At the r2SCAN+rVV10 level, La3NpS8Tl3 in R-3m shows an electron effective mass of 5.30 mₑ.
At the r2SCAN meta-GGA level, F6KReTl in P-31c shows an electron effective mass of 2.40 mₑ.
At the r2SCAN+U level, Bi2O6VZn in Cm shows an electron effective mass of 0.39 mₑ.
According to r2SCAN+U, strontium ferromolybdate in P2_1/c has an electron effective mass of 0.76 mₑ.
According to r2SCAN meta-GGA, N2Pm4S3 in C2/m has an electron effective mass of 1.10 mₑ.
According to r2SCAN+rVV10, Ca2Cl8MgSn in P2/m has an electron effective mass of 1.10 mₑ.
At the r2SCAN+rVV10 level, CuPaS5Sn2 in Cmc2_1 shows an electron effective mass of 8.90 mₑ.
At the r2SCAN+rVV10 level, Br6GeMgNa2 in R3 shows an electron effective mass of 0.87 mₑ.
According to r2SCAN+rVV10, TlThBr5 in Immm has an electron effective mass of 1.20 mₑ.
According to r2SCAN meta-GGA, AgO5PZr in C2/c has an electron effective mass of 0.57 mₑ.
At the r2SCAN meta-GGA level, O2PoY2 in I4/mmm shows an electron effective mass of 1.50 mₑ.
According to r2SCAN meta-GGA, K2Li2O4Pd in C2/m has an electron effective mass of 4.00 mₑ.
At the r2SCAN+rVV10 level, Cs2NaGdP2 in Ibam shows an electron effective mass of 0.52 mₑ.
At the r2SCAN meta-GGA level, F6Na2PbSn in R3 shows an electron effective mass of 0.70 mₑ.
At the r2SCAN+rVV10 level, C8H2I3NO4Pb in P3_1 shows an electron effective mass of 1.20 mₑ.
According to r2SCAN+rVV10, C28H28Cl2Sn2 in P-1 has an electron effective mass of 1.80 mₑ.
According to r2SCAN meta-GGA, Rb2Al2As2O7 in P-3m1 has an electron effective mass of 1.10 mₑ.
According to r2SCAN+U, BiLa3Mn8O20 in Pm has an electron effective mass of 5.90 mₑ.
According to r2SCAN+rVV10, AlPSe4 in I222 has an electron effective mass of 0.74 mₑ.
According to r2SCAN meta-GGA, RbNa2RhH6 in P-3m1 has an electron effective mass of 0.65 mₑ.
According to r2SCAN+rVV10, TeSe2 in C2/m has an electron effective mass of 0.29 mₑ.
According to r2SCAN meta-GGA, magnesium tetraborate in Cmcm has an electron effective mass of 0.60 mₑ.
According to r2SCAN+rVV10, Cs2Pm2S6Zr in C2/m has an electron effective mass of 0.72 mₑ.
At the r2SCAN+rVV10 level, Al2Na2SSe3 in C2 shows an electron effective mass of 0.26 mₑ.
At the r2SCAN+rVV10 level, LaSe4TbTl2 in P2/m shows an electron effective mass of 0.86 mₑ.
According to r2SCAN+U, FeGe2O6Zn in C2/c has an electron effective mass of 0.34 mₑ.
At the r2SCAN meta-GGA level, silver hexafluoroarsenate(V) in R-3 shows an electron effective mass of 0.64 mₑ.
According to r2SCAN+rVV10, GeMgS3 in C2/m has an electron effective mass of 0.37 mₑ.
According to r2SCAN+rVV10, TlCeSe2 in R-3m has an electron effective mass of 10.00 mₑ.
According to r2SCAN meta-GGA, C2Ca2F2O6Ra in Cmcm has an electron effective mass of 1.70 mₑ.
At the r2SCAN+rVV10 level, PbCN2 in Pnma shows an electron effective mass of 0.51 mₑ.
According to r2SCAN+rVV10, Ce2K3ScSe6 in C2/m has an electron effective mass of 1.10 mₑ.